First-principles data

Within r2SCANh, WSi2N4 (P63/mmc) is found to have a calculated smallest valence-to-conduction band separation at the same k-point of 3.03 eV, a calculated band gap including spin-orbit coupling of 2.57 eV, a density of 6.75 g/cc and a ΔE vs. competing phases of -79 meV per atom.

PbCd3Si2O9 (P2_1/c) was studied in DFT-HSE06, where its calculated smallest valence-to-conduction band separation at the same k-point equals 2.19 eV and its calculated band gap including spin-orbit coupling equals 2.19 eV.